| crystal | space group | theory | speed of sound (longitudinal, polycrystalline) [km s⁻¹] | vt (polycrystal) [km s⁻¹] | Debye temperature from elastic wave velocities [K] |
|---|---|---|---|---|---|
| cubic AuRhNb6 | No. 200 | SevenNet-l3i5 (machine-learned potential) | 5.075 | 2.107 | 272.2 |
| MgSiAsP | I212121 | PBEsol | 6.002 | 3.133 | 372.6 |
| cubic NiCuV6 | No. 200 | PET-OMat-S (machine-learned potential) | 6.366 | 3.408 | 484.0 |
| LiBeZrAu | F-43m | PET-MAD-S 1.6 (machine-learned potential) | 4.132 | 1.552 | 210.8 |
| cubic GaBeB | No. 216 | HSE06 | 8.085 | 5.090 | 767.3 |
| La4Ru4SiGe3 | I4mm | PBEsol | 4.089 | 2.226 | 266.9 |
| CaMg2La | Fm-3m | PET-OMAD-S (machine-learned potential) | 4.146 | 2.380 | 253.0 |
| cubic AgPtTa6 | No. 200 | PBEsol | 4.520 | 2.330 | 301.4 |